{"compound": "an N vacancy near the interface of SiO2 on the polar faces of GaN", "system": "5.9 Å into the GaN from interface 2, the N face, (000-1), of GaN against SiO2, total charge +1, reaction: the N vacancy + H2 → 2 H on its cations", "method": "r²SCAN + harmonic transition-state theory", "remark": "one path at one site in one model; the H2 is bound to the site; only H's modes are counted; no tunnelling; not checked against measurements", "kinetic isotope effect on the reverse rate, hydrogen over deuterium (at 125 °C)": 1.4, "kinetic isotope effect on the reverse rate, hydrogen over deuterium (at 400 °C)": 1.4}
{"compound": "cubic W", "space_group": "Im-3m", "system": "Be diffusion by exchange with a vacancy, occupying the W lattice site, associated with a missing W atom", "method": "optB86b-vdW on r²SCAN geometries", "remark": "the same calculation in r2SCAN missed its lab check on differences between solutes", "activation energy of diffusion with equilibrium vacancies [eV]": 4.97, "activation energy of diffusion at a fixed vacancy concentration [eV]": 1.70}
{"compound": "indium zinc oxide (amorphous, 1 In per 5 Zn)", "system": "Zn atom (bonded to 4 O at 1.93 to 2.01 Å), quenched structure 3, no defects", "method": "r²SCAN with semicore states", "remark": "such values missed their lab check; a learned potential made the glass", "quadrupole coupling C_Q of ⁶⁷Zn [MHz]": 21.8}
{"compound": "wurtzite AlN", "space_group": "P63mc", "system": "Li_Al, charge +1, spin 3/2, about C3v symmetry, nucleus: Al with 4 N at 1.87 to 1.92 Å, 1.92 Å from the atom with the most spin, mean of 3 alike", "method": "HSE06 hybrid DFT", "quadrupole coupling eQVzz/h of ²⁷Al [MHz]": 6.63, "field-gradient asymmetry η": 0.11, "net spin on the atom (in its Voronoi cell) [electrons]": 0.001, "net s spin on the atom (in its PAW sphere) [electrons]": -0.003, "net p spin on the atom (in its PAW sphere) [electrons]": -0.003, "net d spin on the atom (in its PAW sphere) [electrons]": 0.005}
{"compound": "GaSb (F-43m) at a substitutional Cd doping level of 2.7×10²⁰ cm⁻³ (Ga-site dopant fraction x = 1.56%)", "system": "periodic neutral dopants, pristine r2SCAN+rVV10 cell", "method": "r2SCAN meta-GGA", "remark": "not checked against measurements", "change from spin-orbit coupling in the Fermi level's depth in the band (undoped host with as many holes in rigid bands) [eV]": 0.139}
{"compound": "a bilayer of H-MoSTe (Te-Mo-S from the bottom) on H-MoSTe (S-Mo-Te from the bottom) in AbA BaB stacking", "system": "sites lettered from the bottom, anions in capitals", "method": "rev-vdW-DF2", "remark": "not checked against measurements; sensitive to the choice of valence shells", "interlayer spacing between the facing atomic planes [Å]": 3.490}
{"compound": "orthorhombic Si2 Ti1", "space_group": "Cmcm", "system": "Pd diffusion by exchange with a vacancy, replacing silicon, paired with a silicon vacancy, with a < c < b", "method": "RPBE on r²SCAN geometries", "remark": "not checked against measurements", "solute-vacancy binding energy (positive if they attract) [eV]": -0.19}
{"compound": "V_P + H near the interface of In0.5Ga0.5As strained to the in-plane lattice of InP(001)", "system": "2.3 Å deep in InP, measured from interface 1", "method": "HSE06 hybrid DFT", "remark": "one site in one model; this method missed its lab check", "isotropic In-115 hyperfine coupling of the atom with the most spin (charge state -1) [MHz]": 3721.8}
{"compound": "monoclinic Ga1 In1 O4 Zn1", "space_group": "P2/m", "system": "Re_Ga, Ga and Zn ordered in rows, charge +1, spin 3/2, about C1 symmetry, nucleus: Zn with 4 O at 1.95 to 1.98 Å, 3.52 Å from the atom with the most spin", "method": "HSE06 hybrid DFT", "quadrupole coupling eQVzz/h of ⁶⁷Zn [MHz]": -8.01, "field-gradient asymmetry η": 0.82, "net spin on the atom (in its Voronoi cell) [electrons]": 0.013, "net s spin on the atom (in its PAW sphere) [electrons]": 0.006, "net p spin on the atom (in its PAW sphere) [electrons]": 0.006, "net d spin on the atom (in its PAW sphere) [electrons]": 0.003}
{"compound": "Ir in place of one Si atom 3.5 Å below the Ni-terminated δ-Ni2Si(100) surface", "system": "axes b < a < c", "method": "RPBE on rescaled rev-vdW-DF2 geometries", "remark": "the same calculation in rev-vdW-DF2 missed its lab check on pure metals; the clean slab may be magnetic", "substitution energy (Ir taken from solid Ir, Si returned to solid Si) [eV]": 2.60}
{"compound": "free-standing (011) slab of polar orthorhombic (Pca21) ZrO2 with 8 cation layers", "system": "polar axis [001], NH occupying surface O sites at a coverage of 1 per 38 Å² on each face", "method": "r²SCAN+rVV10", "remark": "not checked against measurements; it may have no barrier to the lower form; only metastable", "spacing between cation layers 7 and 8 (counted from the polarization's positive face) [Å]": 1.545}
{"compound": "IrSi", "space_group": "Pnma", "system": "Au migration by the vacancy mechanism, on Ir's site, paired with a vacancy of Ir, axes b < a < c", "method": "r2SCAN meta-GGA", "remark": "not checked against measurements", "solute-vacancy binding energy (positive if they attract) [eV]": 0.06}
{"compound": "hexagonal N6 Ta5", "space_group": "P63/mcm", "system": "Mg_i", "method": "PBEsol on r²SCAN geometries", "remark": "not checked against measurements", "solution energy (against bulk Mg) [eV]": -0.26}
{"compound": "cubic Te1 Zn1", "space_group": "F-43m", "system": "H_i, total spin moment of 1 μB in the 0 charge state and 0 μB in the -1 charge state", "method": "r²SCAN + one-dimensional multiphonon theory with HSE06 coupling", "remark": "one charge is never the lowest (negative U); one vibration describes it poorly; the carrier changes its orbital on the way; from an extrapolated curve; other routes probably dominate; such values missed their lab check badly, and real capture can be far faster", "direct multiphonon capture cross-section at 300 K (hole capture at charge -1) [cm²]": 5.8e-18}
{"compound": "interstitial H in amorphous In-Mg oxide (In:Mg = 5:1)", "system": "145-atom sample no. 2, Fermi level at the conduction band minimum, against ½H2", "method": "HSE06 hybrid DFT", "remark": "a learned potential made the glass; not checked against measurements", "formation energy at the most stable site (charge +1) [eV]": -1.54, "formation energy at the most stable site (charge -1, counting only the hydride at -1) [eV]": 0.94}
{"compound": "amorphous ZnSnO3", "system": "one H2O molecule, at one cell's lowest site, centred 1.18 Å from the nearest atom of the undisturbed glass, closest contact H to O 1.39 Å", "method": "PBE0-D3(BJ) on r²SCAN+rVV10 geometries", "remark": "not checked against measurements; a learned potential made the glass; bonds of the glass change; for the intact gas, which may also react with the glass; the energy may include a settling of the glass", "solution energy (from the free gas, negative if bound) [eV]": -0.44}